Computed values

crystal; space group; case; method; remark; result
the reaction SiH3Cl* → SiH2Cl* + H* on Ru/Si-terminated CsCl-type RuSi(110) precovered with 2.1 tmm per nm²; -; 0.97 nm² cell, tmm: trimethylenemethane; RPBE//rev-vdW-DF2; it may split as it lands; activation barrier relative to the adsorbed reactant 0.33 eV
splitting of the Si–Si bond of the Si model cluster SiH3-SiH3 on reaction with the OH⁻ anion under aqueous conditions; -; microsolvated by 6 extra waters, 1 mol/L etchant, associative route; DLPNO-CCSD(T)/CBS//B3LYP-D4 plus ωB97M-V/SMD solvation; this method missed its lab check; "Gibbs free energy barrier at 25 °C (largest rise from the reactants or any preceding minimum) 53.6 kJ mol⁻¹; decadic logarithm of the Eyring–Polanyi rate per bond in s⁻¹ at 25 °C with etchant at 1 mol dm⁻³ 3.4"
PtAl2; #225; bound P–vacancy pair, with the vacancy on the Pt site,, P neighboring 8 Al, incl. Pt vacancy formation, μ_P from P2(g), μ_Pt from pure Pt; r²SCAN+rVV10 on rescaled r²SCAN geometries; not checked against measurements; "energy of solution ΔE_sol (ZPE not included) 0.03 eV; dissolution energy with r2SCAN zero-point correction 0.04 eV"
amorphous SiO2 with 4.1 OH per nm²; -; "band of the bend of OH bonded to Si (mixed with the Si-O stretch of OH bonded to Si; the lower in wavenumber of 2 such; one mode per cell) at the reacting site before the step O-H* + O-Hf(C5H5)(NMe2)2* → (O)2Hf(C5H5)(NMe2)* + HNMe2 (earlier: HfCp(NMe2)3 binds at O-H and loses NMe2 as HNMe2), 1.5 nm² cell"; PBEsol; "not checked against measurements; one small patch, and a learned potential made the glass; rough, from few k-points"; IR intensity per cell summed over both in-plane directions 31 km/mol
Hf segregated to the coincidence interface between Mo(110) and Ru(0001); -; 1 solute per 1.05 nm², 15:16 surface unit cell match, twist angle 24.7°, Ru strain 3% and 0.9%; RPBE; "the same calculation in r2SCAN missed its lab check; an idealized interface, with no sites tried inside the Ru"; free-surface minus interface segregation energy per solute atom (Rice-Wang, negative = embrittling), with the solute on the Ru fracture surface 0.13 eV
hexagonal La2O3; -; cobalt at the lanthanum position, μ_tot(q = -1) = 3 μB, μ_tot(q = -2) = 2 μB, q = -1 in a metastable atomic configuration; HISS; "it has rearranged away from the named sites; the host also self-traps holes; such values missed their lab check"; "vertical PL energy, valence band hole captured by the defect at q = -2 2.98 eV; E_opt (vertical), hole photoionization to the valence band from charge -1 5.60 eV"
α-Al2O3; #167; defect pair of hafnium at the aluminum position and the aluminum vacancy, charge +2, spin 2, about C1 symmetry, nucleus: O with 4 Al at 1.87 to 1.98 Å, 4.84 Å from the atom with the most spin; HSE06; the ground state is unsure; p contribution to the site's PAW-sphere spin magnetisation 0.118 electrons
amorphous gallium zinc oxide with an atomic Ga:Zn ratio of 1:1; -; "O atom (neighbours Ga at 1.86 Å (which has 3 O), Ga at 1.89 Å (4 O), Zn at 1.99 Å (4 O); H at 2.16 Å; 2.16 Å from the defect) at an O vacancy with one H 3.9 Å away (charge -1; as H on metal; the missing O was bonded to 3 Ga; the metals nearest to the vacant site are Ga at 1.3 Å, Ga at 1.5 Å, Zn at 1.8 Å, Zn at 3.2 Å and Zn at 3.3 Å)"; r²SCAN ΔSCF; "not checked against measurements; a learned potential made the glass; metals trap two of the electrons; without the cell's charged background, about 0.2 eV higher per unit of positive charge"; core-electron binding energy shift ΔCEBE of O 1s from the O mean in the defect-free film -0.24 eV